{"formula": "Si", "sg": "Fd-3m, #227", "case": "hafnium interstitial at the 90° Shockley partial, Burgers vector 1/6⟨112⟩, line along ⟨110⟩, glide plane (111), core structure: glide set, with the double-period reconstruction, one defect per 15.4 Å of line", "xc": "HSE06 on r2SCAN geometries", "remark": "the same calculation in r2SCAN missed its lab check", "E_b to the dislocation (q = +1, E_b > 0 attractive) [eV]": 0.98, "E_b to the dislocation (q = +2, E_b > 0 attractive) [eV]": 0.99, "E_b to the dislocation (q = 0, E_b > 0 attractive) [eV]": 1.25}
{"formula": "Ge", "sg": "Fd-3m, #227", "case": "Au substituting for Ge at an undissociated screw dislocation, Burgers vector 1/2⟨110⟩, line along ⟨110⟩, core structure: glide set, reconstructed with a double period, one defect per 16.1 Å of line", "xc": "r2SCAN meta-GGA", "remark": "this method missed its lab check in Si", "defect–dislocation binding energy at E_F = E_V + 0.05 eV, positive for attraction [eV]": 1.36, "defect–dislocation binding energy at E_F = E_V + 0.15 eV, positive for attraction [eV]": 1.40}
{"formula": "SiC", "sg": "F-43m, #216", "case": "interstitial Li at the core of the 30° Shockley partial dislocation with C core atoms, Burgers vector 1/6⟨112⟩, line along ⟨110⟩, glide plane (111), core structure: glide set, with its core atoms paired along the line, one defect per 12.3 Å of line", "xc": "HSE06 on r2SCAN geometries", "remark": "the same calculation in r2SCAN missed its lab check in Si", "defect–dislocation binding energy at E_F = E_V + 0.53 eV, positive for attraction [eV]": 0.46, "defect–dislocation binding energy at E_F = E_V + 2.23 eV, positive for attraction [eV]": 1.72}
{"formula": "GaN", "sg": "P6_3mc, #186", "case": "Be substituting for Ga at a c-type threading screw dislocation (TSD), Burgers vector [0001], line along [0001], lowest core structure found, one defect per 10.4 Å of line", "xc": "r2SCAN meta-GGA", "remark": "this method missed its lab check in Si; the core shifts or is rebuilt, so it depends on the defects' spacing", "E_b to the dislocation (E_b > 0 attractive), E_F at midgap, q_core = +1, q_bulk = -1 [eV]": 1.54, "E_b to the dislocation (q = -1, E_b > 0 attractive) [eV]": 1.16}
{"formula": "InP", "sg": "F-43m, #216", "case": "In-site Si impurity at the Lomer edge dislocation with P core, Burgers vector 1/2⟨110⟩, line along ⟨110⟩, glide plane (001), core structure: 5/7 ring, one defect per 16.7 Å of line", "xc": "r2SCAN meta-GGA", "remark": "this method missed its lab check in Si; includes the potential of a charged line, which depends on the cell; the crystal between the cell's cores is strongly sheared", "defect–dislocation binding energy at E_F = E_V + 0.37 eV, positive for attraction [eV]": 0.82, "defect–dislocation binding energy at E_F = E_V + 0.61 eV, positive for attraction [eV]": 0.82}
{"formula": "W", "sg": "Im-3m", "case": "Re on W's site at the ⟨100⟩ edge dislocation, Burgers vector ⟨100⟩, line along ⟨011⟩, glide plane (011), one defect per 8.9 Å of line", "xc": "DFT (PBEsol)", "remark": "the same calculation in r2SCAN missed its lab check", "binding energy to the dislocation (positive = attractive) [eV]": 0.76}
{"formula": "GaAs", "sg": "F-43m, #216", "case": "bismuth on the arsenic sublattice at the As-core 30° Shockley partial dislocation, Burgers vector 1/6⟨112⟩, line along ⟨110⟩, glide plane (111), core structure: glide set, with its core atoms paired along the line, one defect per 16.0 Å of line", "xc": "r2SCAN meta-GGA", "remark": "this method missed its lab check in Si", "E_b to the dislocation (q = 0, E_b > 0 attractive) [eV]": 0.39}
{"formula": "C", "sg": "Fd-3m, #227", "case": "C-site O at a full 60° dislocation, Burgers vector 1/2⟨110⟩, line along ⟨110⟩, glide plane (111), core structure: glide set, with a 5/7 ring and its core atoms paired along the line, one defect per 10.1 Å of line", "xc": "HSE06 on r2SCAN geometries", "remark": "the same calculation in r2SCAN missed its lab check in Si", "defect–dislocation binding energy at E_F = E_V + 0.05 eV, positive for attraction [eV]": 3.72, "defect–dislocation binding energy at E_F = E_V + 4.3 eV, positive for attraction [eV]": 5.33}